First-principles data

formula  symmetry  case  measured  functional  result
zinc-blende copper(I) iodide  -  -  band gap = 3.1 eV (zincblende)  WC  calculated smallest valence-to-conduction band gap at the same k-point 0.965 eV
NbCrGe  P6̄2m, No. 189  -  -  PBEsol  lattice parameter along the a axis 6.690 Å; c lattice constant 3.324 Å; mass per unit volume 8.411 g/cm3; mean NN distance 2.499 Å; minimum first-shell distance around Cr 2.389 Å; maximum distance from Cr to its first-shell neighbors 2.974 Å
Cd₃F₂Br₄  I4/mmm, No. 139  +1.6% biaxial strain in the (001) plane  -  HSE06@PBE  calculated Eg 2.89 eV
KSn2AsBr2  P-6m2  +1.2% shear strain between [0001] and [11-20]  -  PBEsol  lowest zone-centre optic mode frequency (negative when imaginary) 47.91 cm⁻¹
Sr3ZrTi2O9  P-3m1  +1.5% uniaxial strain along [0001]  -  SevenNet-0 (machine-learned potential)  ΔE vs. the undeformed cell 1.665 meV per atom; uniaxial stress σ (positive in tension) 2.766 GPa
Pb₃Ti₂SnO₉  P4/mmm, No. 123  at 12 GPa  -  r²SCAN  calculated Eg 2.06 eV
InGaS2  P4/mmm  -  -  PET-OMAD-S (machine-learned potential)  bulk modulus B0 67 GPa
K₃Cu₃As₂  R3̄m, No. 166  +1.5% biaxial strain in the (0001) plane  -  r²SCAN  lattice parameter along the a axis 5.830 Å; c lattice constant 20.31 Å; mass per unit volume 3.814 g/cm3; mean NN distance 2.760 Å; minimum first-shell distance around K 3.337 Å; maximum distance from K to its first-shell neighbors 3.800 Å
LuInGa₂O₆  P3̄m1, No. 164  -  -  r²SCAN  hole effective mass (harmonic mean over directions) 2.513 m_0; shear modulus (VRH average) 83.41 GPa; E_VRH 218.9 GPa; elastic stiffness constant C11 288.3 GPa; elastic stiffness constant C12 145.2 GPa
In₂PAs  Pm, No. 6  +1% biaxial strain in the (001) plane  -  PBEsol  cell volume per atom 27.1 A^3/atom
AlB₇N₈  Cmm2, No. 35  -  -  PBE+D3(BJ)  hole effective mass (harmonic mean over directions) 1.691 m_0
Gd4Pd4Ge3  C2/c  -  -  PBE+U  maximum local spin moment 6.990 Bohr magnetons